## gas-phase protolysis Si(CH3)3(N(CH3)2) + CH3CH2OH → Si(CH3)2(N(CH3)2)(OCH2CH3) + CH4
ωB97M-V//ωB97X-D3(BJ) results
Eckart tunneling factor at the highest transition state (100 °C): 1.8
Eckart tunneling factor at the highest transition state (200 °C): 1.4
Eckart tunneling factor at the highest transition state (300 °C): 1.3
Eckart tunneling factor at the highest transition state (400 °C): 1.2

## the gas-phase oxidative addition Ir(acac)(cod) + SiH2Cl2 → IrH(SiHCl2)(acac)(cod), acac: acetylacetonate, cod: 1,5-cyclooctadiene
ωB97M-V//ωB97X-D3(BJ) results
Eckart tunneling factor at the highest transition state (100 °C): 1
Eckart tunneling factor at the highest transition state (200 °C): 1
Eckart tunneling factor at the highest transition state (300 °C): 1
Eckart tunneling factor at the highest transition state (400 °C): 1

## bimolecular oxidative-addition reaction between RuCl4(g) and N2H4(g) producing Ru(NH2)2Cl4(g)
ωB97M-V//ωB97X-D3(BJ) results
remark: spin-contaminated
Eckart tunneling factor at the highest transition state (100 °C, triplet path): 1.1
Eckart tunneling factor at the highest transition state (200 °C, triplet path): 1.1
Eckart tunneling factor at the highest transition state (300 °C, triplet path): 1
Eckart tunneling factor at the highest transition state (400 °C, triplet path): 1

## the gas-phase ligand exchange Ir(EtCp)(cod) + AlH3 → IrH(cod) + AlH2(EtCp), cod: 1,5-cyclooctadiene
ωB97M-V//ωB97X-D3(BJ) results
Eckart tunneling factor at the highest transition state (100 °C): 1
Eckart tunneling factor at the highest transition state (200 °C): 1
Eckart tunneling factor at the highest transition state (300 °C): 1
Eckart tunneling factor at the highest transition state (400 °C): 1